Computed values

V2Mn3Ga (Cmmm) by DFT (r2SCAN) => bulk modulus 95 GPa